Calculated properties

HSE gives the Ge$_{\mathrm{Ga}}$–Mn$_{\mathrm{Ga}}$ pair in GaN (lowest formation energy configuration for each q) (remark: it may have changed its form; not checked against measurements) a defect level E(+1/0) − E$_v$, (001) biaxial strain of -2% of 1.268 eV.